An O atom (bonded to 1 In, 1 Ga and 2 Zn; 3.63 Å from the defect) at interstitial H (charge +1; as a hydroxyl; nearest metals Ga at 2.3 Å, Zn at 2.5 Å, Zn at 2.5 Å, In at 2.6 Å and Zn at 2.7 Å) in InGaZnO4 with an amorphous structure was studied in r2SCAN (remark: such values missed their lab check; a learned potential made the glass), where its ¹⁷O quadrupole coupling constant (C_Q) equals -2.82 MHz and its electric field gradient asymmetry parameter equals 0.40.